[r2SCAN] NASICON-type MgTi4(PO4)6: root-mean-square displacement of Mg along one axis at 0 K = 0.057 angstrom, root-mean-square displacement of Ti along one axis at 0 K = 0.038 angstrom, root-mean-square displacement of P along one axis at 0 K = 0.039 angstrom, root-mean-square displacement of O along one axis at 0 K = 0.059 angstrom